Calculated properties

r²SCAN predicts that tetragonal Ti$_{9}$NbAl$_{2}$ (space group P4/mmm, no. 123) has a d ln M/d ln V of 14.9 and a modulus of hydrostatic compression of 112 GPa. r²SCAN+rVV10 gives rhombohedral Ba$_{2}$PdGa (space group R3m, no. 160) a d ln M/d ln V of -1.69 and a modulus of hydrostatic compression of 15.3 GPa. r²SCAN predicts that orthorhombic La$_{8}$ScIn$_{2}$ (space group Immm, no. 71) has a d ln M/d ln V of 3.11 and a modulus of hydrostatic compression of 34.5 GPa. r²SCAN gives orthorhombic Sr$_{2}$ZnSi (space group Amm2, no. 38) a d ln M/d ln V of 0.74 and a modulus of hydrostatic compression of 34.4 GPa.